interstitial O at the Σ3 (112)[1-10] symmetric tilt grain boundary in diamond-cubic Si (charge 0, one solute atom per 1.45 nm²) was studied in DFT-PBEsol (remark: not checked against measurements), where its solute binding energy at the most stable site relative to an interstitial site in bulk Si, negative if bound equals -0.71 eV.